DFT results

hybrid DFT (HSE06) run on Ag₂Al (#10), Hg atom occupying an Ag lattice site (Hg_Ag) (next to 10 Ag and 2 Al), 1 of 16 replaced finished: electronic density of states near the Fermi level (within about 0.4 eV) = 0.223 states/eV per atom
rMS-RPBEl run on AlB2-type MoB₂ finished: electronic density of states near the Fermi level (within about 0.4 eV) = 0.476 states/eV per atom